Computed values

SnHfSe4 in P-3m1, (0001) in-plane biaxial strain of -0.8%; PBE+D3(BJ); unit-cell parameter a: 3.742 angstrom; unit cell dimension c: 12.24 angstrom; density: 6.859 g/cc; average nearest-neighbor distance ⟨d_NN⟩: 2.688 angstrom; minimum distance from Sn to its nearest neighbors: 2.703 angstrom; maximum distance from Sn to its first-shell neighbors: 2.703 angstrom